[r2SCAN+rVV10] C15H13N3 (P21): distance to the next valence band = 0.04 eV
[r2SCAN] Sr2CoGaN (P4/mmm): mean Bader charge (Sr) = 1.31 e, mean Bader charge (Co) = 0.18 e, mean Bader charge (Ga) = -1.26 e, mean Bader charge (N) = -1.55 e
[r2SCAN+U] Mn6OF11 (Cm): nearest neighbours (Mn–O) = 1.81 Å, nearest neighbours (Mn–F) = 2.01 Å
[r2SCAN] Mn3Pd3Au2 (Cmmm): electrons per atom (filled shells, Mn 3d) = 5.4, band centre from the Fermi level (filled shells, Mn 3d) = -3.76 eV, electrons per atom (filled shells, Pd 4d) = 9.4, band centre from the Fermi level (filled shells, Pd 4d) = -3.26 eV, electrons per atom (filled shells, Au 5d) = 9.7, band centre from the Fermi level (filled shells, Au 5d) = -5.31 eV